DFT results

compound; symmetry; system; theory; remark; result; measured
orthorhombic MgRuGa; Amm2, No. 38; -; DFT (PBEsol); -; "density of states within about 0.2 eV of the Fermi energy 0.383 states/eV per atom; isotropic shear modulus μ (Hill approximation) 68.52 GPa; E_Hill 175.5 GPa; Poisson's ratio νH in the Hill approximation 0.281; polycrystalline longitudinal elastic wave velocity vl 5.520 km s⁻¹; polycrystalline transverse sound velocity 3.047 km s⁻¹"; -
trigonal Au3InBi; P3m1, No. 156; +3% biaxial strain in the (0001) plane; DFT-LDA; -; density of states within about 0.2 eV of the Fermi energy 0.353 states/eV per atom; -
tetragonal RhCu3Pd2; P4/mmm, No. 123; -; DFT (PBEsol); -; "density of states within about 0.2 eV of the Fermi energy 1.163 states/eV per atom; spin polarisation in the vicinity of the Fermi level -13.84 %; max. atomic spin moment ms 0.381 Bohr magnetons"; -
rhombohedral Cu5Sn; R32, No. 155; -; LDA (VWN); -; density of states within about 0.2 eV of the Fermi energy 0.283 states/eV per atom; -
Sc4GeTe3; Pm-3m; +2% biaxial strain in the (001) plane; r2SCAN meta-GGA; -; "density of states within about 0.2 eV of the Fermi energy 0.488 states/eV per atom; energy relative to the unstrained structure 9.643 meV/atom; ⟨σ∥⟩ (tension positive) 3.152 GPa"; -
tetragonal FeCo2Ni; I-4m2, No. 119; +1.6% biaxial strain in the (001) plane; HISS; doubtful: the cells may be in different spin or electronic states, so their differences needn't come from the stated change; "density of states within about 0.2 eV of the Fermi energy 0.349 states/eV per atom; spin polarisation in the vicinity of the Fermi level -43.61 %; max. atomic spin moment ms 3.415 Bohr magnetons"; -
tetragonal CoNi5; P4/mmm, No. 123; +0.5% biaxial strain in the (001) plane; AM05; -; "density of states within about 0.2 eV of the Fermi energy 1.421 states/eV per atom; spin polarisation in the vicinity of the Fermi level -76.11 %; max. atomic spin moment ms 1.630 Bohr magnetons"; -
orthorhombic Fe2Co3PtNi2; Pmm2, No. 25; -; DFT (PBEsol); -; "density of states within about 0.2 eV of the Fermi energy 0.862 states/eV per atom; spin polarisation in the vicinity of the Fermi level -53.14 %; isotropic shear modulus μ (Hill approximation) 103.8 GPa; E_Hill 271.3 GPa; max. atomic spin moment ms 2.752 Bohr magnetons; Poisson's ratio νH in the Hill approximation 0.306"; -
monoclinic ordered Ta0.25Nb0.75As0.5P0.5; C2, No. 5; +4.5% biaxial strain in the (001) plane; r2SCAN meta-GGA; -; "density of states within about 0.2 eV of the Fermi energy 0.178 states/eV per atom; energy relative to the unstrained structure 76.66 meV/atom; ⟨σ∥⟩ (tension positive) 15.00 GPa"; -
monoclinic Mo2WCo3AlGe2; Pm, No. 6; -; r²SCAN+rVV10; -; density of states within about 0.2 eV of the Fermi energy 0.856 states/eV per atom; -
hexagonal CoPd5; P-6m2, No. 187; -; DFT (PBEsol); -; "density of states within about 0.2 eV of the Fermi energy 1.405 states/eV per atom; spin polarisation in the vicinity of the Fermi level -42.31 %; max. atomic spin moment ms 2.044 Bohr magnetons"; -
tetragonal VCu8; I4/mmm, No. 139; +1.5% uniaxial strain along [001]; DFT (PBEsol); not the ground state; "density of states within about 0.2 eV of the Fermi energy 0.732 states/eV per atom; spin polarisation in the vicinity of the Fermi level 34.69 %; max. atomic spin moment ms 1.662 Bohr magnetons; energy relative to the unstrained structure 0.398 meV/atom; stress along the uniaxial loading direction (positive for tension) 1.028 GPa"; -
hexagonal CoNiAg2; P-6m2, No. 187; -; DFT (PBEsol); -; "density of states within about 0.2 eV of the Fermi energy 1.077 states/eV per atom; spin polarisation in the vicinity of the Fermi level -61.14 %; max. atomic spin moment ms 1.815 Bohr magnetons"; -
hexagonal tin ditelluride (SnTe2); P6_3mc, No. 186; +3% uniaxial strain along [0001]; r²SCAN+rVV10; -; density of states within about 0.2 eV of the Fermi energy 0.370 states/eV per atom; -
tetragonal NpIr2Ge2; I4/mmm, No. 139; -; DFT (PBEsol); -; "density of states within about 0.2 eV of the Fermi energy 1.877 states/eV per atom; spin polarisation in the vicinity of the Fermi level 80.19 %; max. atomic spin moment ms 3.609 Bohr magnetons"; -
V2TiTa2C5; R3m; -; rMS-RPBEl; doubtful; density of states within about 0.2 eV of the Fermi energy 0.330 states/eV per atom; -
rhombohedral Co2AgGe4; R-3m, No. 166; -; LAK; -; density of states within about 0.2 eV of the Fermi energy 0.406 states/eV per atom; -
cubic TiCoPtAl; F-43m, No. 216; +2.4% uniaxial strain along [001]; r²SCAN+rVV10; -; "density of states within about 0.2 eV of the Fermi energy 0.205 states/eV per atom; average Fermi velocity 2.837 10⁵ m/s; spin polarisation in the vicinity of the Fermi level 79.31 %; max. atomic spin moment ms 1.687 Bohr magnetons"; -
tetragonal ZrPd; P4/nmm, No. 129; -; r2SCAN meta-GGA; -; "density of states within about 0.2 eV of the Fermi energy 0.767 states/eV per atom; average Fermi velocity 2.952 10⁵ m/s; isotropic shear modulus μ (Hill approximation) 48.90 GPa; E_Hill 130.4 GPa; elastic stiffness constant C11 165.8 GPa; elastic stiffness constant C12 121.0 GPa"; -
cubic CoNi; Pm-3m, No. 221; -; SCAN; -; "density of states within about 0.2 eV of the Fermi energy 0.916 states/eV per atom; average Fermi velocity 3.702 10⁵ m/s; spin polarisation in the vicinity of the Fermi level -66.52 %; max. atomic spin moment ms 1.984 Bohr magnetons"; CoNi (Fm-3m): ordered moment 1.8 μB (for Co, neutron diffraction)
tetragonal Fe4Al3Ge; P4/mmm, No. 123; -; TM; -; "density of states within about 0.2 eV of the Fermi energy 0.921 states/eV per atom; spin polarisation in the vicinity of the Fermi level -57.73 %; max. atomic spin moment ms 0.709 Bohr magnetons"; -
orthorhombic SrLi2Pd; Cmcm, No. 63; -; r2SCAN meta-GGA; -; density of states within about 0.2 eV of the Fermi energy 0.350 states/eV per atom; -
rhombohedral Ga2NP; R3m, No. 160; at 8 GPa; HSE06 hybrid DFT; -; density of states within about 0.2 eV of the Fermi energy 0.025 states/eV per atom; -
SbSe; Imm2; -4.5% biaxial strain in the (010) plane, other dimensions held; r²SCAN+D3(BJ); -; "density of states within about 0.2 eV of the Fermi energy 0.105 states/eV per atom; energy relative to the unstrained structure 53.60 meV/atom; ⟨σ∥⟩ (tension positive) -7.609 GPa"; -
cubic Co3Ga; Pm-3m, No. 221; -2% biaxial strain in the (001) plane; r2SCAN meta-GGA; -; "density of states within about 0.2 eV of the Fermi energy 1.086 states/eV per atom; average Fermi velocity 2.322 10⁵ m/s; spin polarisation in the vicinity of the Fermi level -68.01 %; max. atomic spin moment ms 1.749 Bohr magnetons"; -
rhombohedral Cd4PbTe5; R-3m, No. 166; at 3 GPa; DFT-LDA; doubtful; density of states within about 0.2 eV of the Fermi energy 0.315 states/eV per atom; -
rhombohedral AuIn2Bi; R3m, No. 160; -; DFT (PBEsol); -; "density of states within about 0.2 eV of the Fermi energy 0.437 states/eV per atom; average Fermi velocity 8.587 10⁵ m/s"; -
tetragonal Pd5Cu4; I4/mmm, No. 139; -2% biaxial strain in the (100) plane; DFT (PBEsol); -; "density of states within about 0.2 eV of the Fermi energy 0.785 states/eV per atom; energy relative to the unstrained structure 9.242 meV/atom; ⟨σ∥⟩ (tension positive) -5.556 GPa"; -
UCoGa5; P4/mmm; -; DFT-LDA; -; density of states within about 0.2 eV of the Fermi energy 0.621 states/eV per atom; -
tetragonal Hf2TiRu; P4/mmm, No. 123; -; DFT-LDA; -; "density of states within about 0.2 eV of the Fermi energy 1.317 states/eV per atom; average Fermi velocity 2.880 10⁵ m/s"; -
MoCuAl2; P4/mmm; -; r2SCAN meta-GGA; -; "density of states within about 0.2 eV of the Fermi energy 0.654 states/eV per atom; average Fermi velocity 3.220 10⁵ m/s"; -
tetragonal Ir2Cu2Al3; I4mm, No. 107; on the lattice of Co2Cu2Al3; HSE06 hybrid DFT; -; density of states within about 0.2 eV of the Fermi energy 0.188 states/eV per atom; -